The (0001) surface of ScBiTeO6 (P-31c, no. 163) was studied in r2SCAN+rVV10, where its electron affinity χ from a semilocal functional equals 2.91 eV and its depth of the valence band maximum below the vacuum level in semilocal DFT equals 5.54 eV.

Within r2SCAN+rVV10, the (22-1) surface of NbIn7Ag8Te8Se8 (C2, no. 5) is found to have a surface energy γ of 0.43 J/m².

Within r²SCAN, B2 PdMg is found to have an enthalpy of formation of -0.73 eV/atom.

W2SmCsO8 (C2/c, no. 15) was studied in HSE06 (remark: 4f levels left out), where its calculated energy band gap equals 5.12 eV.

Interstitial P in Sr6Si2O (P21/c) was studied in the study of a defect (r2SCAN, against HSE06's band edges), where its defect formation energy at mid-gap under the most favorable growth conditions equals 0.23 eV and its interstitial E_f at E_F = E_g/2 (elemental chemical potential) equals -2.98 eV.

Within r²SCAN, the (103) surface of Zr2ScN2 (Immm, no. 71) (remark: on (103), with the saddle 0.24 eV below the gas) is found to have a dissociative adsorption barrier of gas-phase NH3 (r2SCAN) of 0.00 eV.

Within r2SCAN+U (on a learned potential's structures, which DFT didn't relax again where its forces were small, with any size correction from that potential's own relaxations), MnFe7P8O32 (Pm, no. 6) is found to have a hydrogen interstitial migration energy along the most favorable pathway of 0.277 eV.

The (010) surface of HgLa3O2 (Immm, no. 71) was studied in r²SCAN, where its vacuum work function equals 2.46 eV.